An In atom (neighbours O at 2.00, 2.10, 2.12, 2.18 and 2.22 Å; nearest metal Ga at 3.06 Å; 2.76 Å from the defect) at interstitial H (charge +1; as a hydroxyl; nearest metals Zn at 2.5 Å, In at 2.8 Å, In at 2.8 Å, Ga at 3.0 Å and In at 3.1 Å) in a-InGaZnO4 obtained at a quenching rate of 270 K ps⁻¹ was studied in DFT (r2SCAN) (remark: such values missed their lab check, which had only other elements; a learned potential made the glass), where its quadrupole coupling C_Q of ¹¹⁵In equals -197 MHz and its field-gradient asymmetry η equals 0.82.

An In atom (with a share of the trapped electrons; neighbours O at 2.17, 2.21, 2.25 and 2.26 Å; nearest metal Ga at 2.75 Å; 1.69 Å from the defect) at an O vacancy (charge 0; the missing O was bonded to 1 In, 1 Ga and 1 Zn; nearest metals Ga at 1.5 Å, In at 1.7 Å, Zn at 2.0 Å, Ga at 3.1 Å and Zn at 3.5 Å) in amorphous In-Ga-Zn-O (In:Ga:Zn = 2:1:1) was studied in HSE06 on r²SCAN geometries (remark: such values missed their lab check, which had only other elements; a learned potential made the glass), where its quadrupole coupling C_Q of ¹¹⁵In equals 254 MHz and its field-gradient asymmetry η equals 0.63.

Within DFT (r2SCAN), an In atom (bonded to 6 O; 2.16 Å from the defect) at an O vacancy (charge +2; the missing O was bonded to 4 In; nearest metals In at 2.2 Å, In at 2.4 Å, In at 2.4 Å, In at 2.4 Å and Zn at 3.6 Å) in amorphous In-Ga-Zn-O (In:Ga:Zn = 5:1:3) (remark: such values missed their lab check, which had only other elements; a learned potential made the glass) is found to have a quadrupole coupling C_Q of ¹¹⁵In of 181 MHz and a field-gradient asymmetry η of 0.47.

An In atom (bonded to 5 O; to 6 O without the defect; 2.27 Å from the defect) at an O vacancy (charge +2; the missing O was bonded to 2 In, 1 Ga and 1 Zn; nearest metals Zn at 2.0 Å, In at 2.3 Å, In at 2.4 Å, Ga at 2.5 Å and Ga at 2.7 Å) in amorphous In-Ga-Zn-O (In:Ga:Zn = 4:2:3) was studied in DFT (r2SCAN) (remark: such values missed their lab check, which had only other elements; a learned potential made the glass), where its quadrupole coupling C_Q of ¹¹⁵In equals 362 MHz and its field-gradient asymmetry η equals 0.36.

An In atom (bonded to 5 O; 3.59 Å from the defect) at interstitial H (charge -1; as H on metal; nearest metals In at 1.8 Å, Ga at 1.9 Å, Zn at 3.3 Å, In at 3.4 Å and In at 3.4 Å) in amorphous In-Ga-Zn-O (In:Ga:Zn = 2:2:1) was studied in LAK on r²SCAN geometries (remark: such values missed their lab check, which had only other elements; a learned potential made the glass; usually not the lowest form at this charge; includes a lasting rearrangement of the glass), where its quadrupole coupling C_Q of ¹¹⁵In equals -164 MHz.

Within LAK on r²SCAN geometries, an In atom (bonded to 6 O at 2.10 to 2.38 Å) in amorphous In-Ga-Zn oxide (In:Ga:Zn = 3:1:2) (defect-free, quenched sample 4) (remark: such values missed their lab check, which had only other elements; a learned potential made the glass) is found to have a quadrupole coupling C_Q of ¹¹⁵In of -243 MHz.

Within LAK on r²SCAN geometries, an In atom (bonded to 6 O; 3.69 Å from the defect) at an O vacancy holding one H (charge -1; as H on metal; the missing O was bonded to 4 In; nearest metals In at 1.7 Å, In at 1.9 Å, In at 2.2 Å, In at 3.1 Å and In at 3.7 Å) in amorphous In-Ga-Zn oxide (In:Ga:Zn = 10:1:1) (remark: such values missed their lab check, which had only other elements; a learned potential made the glass; it may ionize in a larger cell; metals trap two of the electrons, and in HSE06 such forms are almost never as stable as charge +1) is found to have a quadrupole coupling C_Q of ¹¹⁵In of 76 MHz.

Within DFT (r2SCAN), an In atom (neighbours O at 2.11, 2.11, 2.18 and 2.20 Å; H at 1.86 Å; nearest metal Zn at 3.03 Å; 1.86 Å from the defect) at an O vacancy holding one H (charge +1; as H on metal; the missing O was bonded to 2 In and 1 Zn; nearest metals Zn at 1.9 Å, In at 1.9 Å, In at 2.1 Å, Zn at 3.4 Å and Zn at 3.5 Å) in a-InZnO (In:Zn = 1:1) (remark: such values missed their lab check, which had only other elements; a learned potential made the glass) is found to have a quadrupole coupling C_Q of ¹¹⁵In of -160 MHz and a field-gradient asymmetry η of 0.46.

Within HSE06 on r²SCAN geometries, an In atom (bonded to 6 O at 2.07 to 2.49 Å) in amorphous In-Ga-Zn-O (In:Ga:Zn = 4:1:1) (melt-quench model no. 4, without defects) (remark: such values missed their lab check, which had only other elements; a learned potential made the glass) is found to have a quadrupole coupling C_Q of ¹¹⁵In of 229 MHz.

An In atom (bonded to 6 O; 3.87 Å from the defect) at interstitial H (charge -1; as a hydroxyl; nearest metals In at 2.6 Å, In at 2.6 Å, In at 3.2 Å, Ga at 3.3 Å and Zn at 3.7 Å) in amorphous In-Ga-Zn-O (In:Ga:Zn = 3:1:1) was studied in LAK on r²SCAN geometries (remark: such values missed their lab check, which had only other elements; a learned potential made the glass; metals trap two of the electrons, and in HSE06 such forms are almost never as stable as charge +1), where its quadrupole coupling C_Q of ¹¹⁵In equals -197 MHz.

Within LAK on r²SCAN geometries, an In atom (bonded to 5 O at 2.06 to 2.16 Å) in amorphous In-Zn oxide (In:Zn = 5:1) (defect-free, quenched sample 2) (remark: such values missed their lab check, which had only other elements; a learned potential made the glass) is found to have a quadrupole coupling C_Q of ¹¹⁵In of -57 MHz.

Within LAK on r²SCAN geometries, an In atom (with a share of the trapped electrons; neighbours O at 2.07, 2.11, 2.20, 2.23 and 2.32 Å; nearest metal In at 2.76 Å; 2.04 Å from the defect) at an O vacancy (charge 0; the missing O was bonded to 3 In; nearest metals In at 1.8 Å, In at 2.0 Å, In at 2.6 Å, Ga at 3.4 Å and Ga at 4.0 Å) in amorphous In-Ga-Zn oxide (In:Ga:Zn = 1:2:1) (remark: such values missed their lab check, which had only other elements; a learned potential made the glass; includes a lasting rearrangement of the glass) is found to have a quadrupole coupling C_Q of ¹¹⁵In of 203 MHz and a field-gradient asymmetry η of 0.69.

An In atom (with a share of the trapped electrons; neighbours O at 2.14, 2.28 and 2.50 Å; nearest metal Zn at 2.94 Å; 2.51 Å from the defect) at an O vacancy holding one H (charge -1; as H on metal; the missing O was bonded to 1 In, 1 Ga and 1 Zn; nearest metals Ga at 1.8 Å, Zn at 2.0 Å, In at 2.5 Å, Zn at 3.0 Å and Zn at 3.3 Å) in amorphous In-Ga-Zn-O (In:Ga:Zn = 2:1:2) was studied in LAK on r²SCAN geometries (remark: such values missed their lab check, which had only other elements; a learned potential made the glass; it may ionize in a larger cell; metals trap two of the electrons, and in HSE06 such forms are almost never as stable as charge +1; includes a lasting rearrangement of the glass), where its quadrupole coupling C_Q of ¹¹⁵In equals -294 MHz and its field-gradient asymmetry η equals 0.83.

An In atom (bonded to 5 O; 2.94 Å from the defect) at interstitial H (charge -1; as a hydroxyl; nearest metals In at 2.2 Å, Zn at 2.4 Å, Zn at 2.5 Å, In at 2.5 Å and In at 2.9 Å) in amorphous In-Ga-Zn-O (In:Ga:Zn = 5:1:6) was studied in HSE06 on r²SCAN geometries (remark: such values missed their lab check, which had only other elements; a learned potential made the glass; metals trap two of the electrons, and in HSE06 such forms are almost never as stable as charge +1; includes a lasting rearrangement of the glass), where its quadrupole coupling C_Q of ¹¹⁵In equals -128 MHz.